DFT results

DFT-r2SCAN run on Ga2Co4MoZr [P4/mmm, tetragonal] finished: formation energy from the elements = -0.28 eV/atom
DFT-PBE run on Pa2C2Te [I4/mmm, tetragonal] finished: formation energy from the elements = -0.65 eV/atom
DFT-r2SCAN run on Mo2(SO4)3 [R-3] finished: formation energy from the elements = -1.52 eV/atom
DFT-r2SCAN run on Zn4RbAs3 [R-3m, rhombohedral] finished: formation energy from the elements = -0.37 eV/atom